gaseous GeF3Br, name: bromotrifluorogermane
functional: ωB97M-V without VV10//ωB97X-D3(BJ)
μ_tot: 1.83 D

gaseous SiBr(NMe2)2, name: bromobis(dimethylamido)silicon
functional: ωB97M-V without VV10//ωB97X-D3(BJ)
μ_tot: 2.73 D

gaseous AlMe2(OAc), name: (acetato)dimethylaluminium
functional: ωB97M-V without VV10//ωB97X-D3(BJ)
μ_tot: 2.30 D

gaseous [Y(NCO)3]2
functional: PBE0-D3(BJ)
dipole moment of the molecule, μ: 0.12 D
E_HOMO: -8.55 eV
calculated HOMO–LUMO gap: 6.71 eV
zero point energy: 208.5 kJ mol⁻¹
S°_298: 713 J/(mol K)
strongest infrared absorption peak, harmonic wavenumber: 2316 1/cm

pair of neutral Hf and Os atoms in vacuum, lowest state identified, negative values mean the osmium end is negative
functional: scalar-relativistic r²SCAN
dipole moment function μ(R) at R = 0.45 Å: 0.27 D
dipole moment function μ(R) at R = 0.5 Å: -1.08 D
dipole moment function μ(R) at R = 0.6 Å: -0.53 D
dipole moment function μ(R) at R = 0.7 Å: -4.99 D
dipole moment function μ(R) at R = 0.8 Å: -3.75 D
dipole moment function μ(R) at R = 0.9 Å: -0.95 D

gaseous Y(iPr-amd)3, iPr-amd: N,N'-diisopropylacetamidinato
functional: PBE0-D3(BJ)
dipole moment of the molecule, μ: 0.78 D
E_HOMO: -5.39 eV
calculated HOMO–LUMO gap: 5.12 eV
zero point energy: 1922.3 kJ mol⁻¹
S°_298: 986 J/(mol K)
strongest infrared absorption peak, harmonic wavenumber: 1571 1/cm

gaseous FeCpMe(CO)2
functional: PBE0-D3(BJ)
dipole moment of the molecule, μ: 2.85 D
E_HOMO: -6.81 eV
calculated HOMO–LUMO gap: 6.23 eV
zero point energy: 368.3 kJ mol⁻¹
S°_298: 422 J/(mol K)
strongest infrared absorption peak, harmonic wavenumber: 2082 1/cm

gaseous Ga(tBu)Cl2
functional: PBE0-D3(BJ)
dipole moment of the molecule, μ: 3.36 D
E_HOMO: -7.89 eV
calculated HOMO–LUMO gap: 6.72 eV
zero point energy: 324.3 kJ mol⁻¹
S°_298: 429 J/(mol K)
strongest infrared absorption peak, harmonic wavenumber: 422 1/cm

pair of neutral K and Ta atoms in vacuum, lowest state identified, negative values mean the tantalum end is negative
functional: scalar-relativistic r²SCAN
dipole moment function μ(R) at R = 0.7 Å: -1.32 D
dipole moment function μ(R) at R = 0.8 Å: 0.14 D
dipole moment function μ(R) at R = 0.9 Å: 0.84 D
dipole moment function μ(R) at R = 1 Å: -0.86 D
dipole moment function μ(R) at R = 1.1 Å: -0.14 D
dipole moment function μ(R) at R = 1.2 Å: 0.08 D

pair of neutral Y and Cd atoms in vacuum, lowest state identified, negative values mean the cadmium end is negative
functional: scalar-relativistic r²SCAN
dipole moment function μ(R) at R = 2.2 Å: -2.05 D
dipole moment function μ(R) at R = 2.4 Å: -1.90 D
dipole moment function μ(R) at R = 2.6 Å: -1.85 D
dipole moment function μ(R) at R = 2.8 Å: -0.17 D
dipole moment function μ(R) at R = 3 Å: -0.21 D

gaseous CuO, name: copper monoxide
functional: ωB97M-V without VV10//ωB97X-D3(BJ)
μ_tot: 4.89 D

gaseous CF3CHO, name: trifluoroacetaldehyde
functional: ωB97M-V without VV10//ωB97X-D3(BJ)
μ_tot: 1.74 D
isotropic static electronic polarizability: 4.71 Å^3